Calculated properties

Fe3Co2Ni5 in P3m1 | optB88-vdW (remark: doubtful: it includes the strain energy of another functional's geometry) | formation energy per atom: 0.04 eV atom⁻¹
Ba2MgSn6(11-20) in P-3m1, no. 164, film 13.9 angstroms in thickness | HSE06 hybrid DFT | density of states N(E) averaged over approximately E_F ± 0.2 eV: 0.344 states/eV per atom
SnSO5 in C2/c, no. 15 | r2SCAN meta-GGA | formation energy per atom: -1.56 eV atom⁻¹
Sr2Ni3(100) in Immm, no. 71, film 8.4 angstroms in thickness | r2SCAN meta-GGA | density of states N(E) averaged over approximately E_F ± 0.2 eV: 1.113 states/eV per atom
HfNb2TiO8 in Imm2 | MACE-MPA-0 (machine-learned potential) | incompressibility: 194 GPa
KAuCl4 in P21/c, no. 14, Co incorporated on the Au sublattice (site 1 of 2), substituted fraction x = 1/4 | DFT-LDA | net spin magnetisation per cell: 2.005 μB | highest spin moment of any atom: 1.530 μB
Sr3AuIn3Ge2 in P-62m, (10-10) surface, 13.0 Å film | BLYP (remark: doubtful: it includes the strain energy of another functional's geometry) | surface energy per unit area: 0.50 J m⁻²
PtS in P42/m, Ca substituting for Pt (site 1 of 3), 1 in 16 | r2SCAN+rVV10 | substitution energy: -1.89 eV
V5Mo4Rh in P4/mmm, no. 123 | r2SCAN+SOC (remark: doubtful: it includes the strain energy of another functional's geometry) | formation energy per atom: -0.18 eV atom⁻¹
Pt7Cu in Fm-3m, no. 225 | N12 | density of states N(E) averaged over approximately E_F ± 0.4 eV: 1.170 states/eV per atom
Hf4Se3STe4 in Cm | r2SCAN+D3(BJ) | ρ: 7.441 g/cm³ | mean NN distance: 2.690 angstrom | unit-cell parameter a: 13.18 angstrom | unit cell dimension b: 7.653 angstrom | cell parameter along the c axis: 9.036 angstrom | β angle of the conventional unit cell: 133.0 °
LiLaGe2 in Pnma, no. 62, As incorporated on the Ge sublattice (4-fold site), substituted fraction x = 1/16 | HSE06 hybrid DFT | substitution energy: -0.35 eV